DFT results

Calculations on ordered SrAl<sub>0.25</sub>In<sub>0.75</sub> [Pm] with PET-OMat-S (machine-learned potential) (remark: doubtful: the cell and its end members may not have kept one structure) yield an alloy formation enthalpy from the R-3m parent compounds SrAl and SrIn of 27.79 meV atom⁻¹.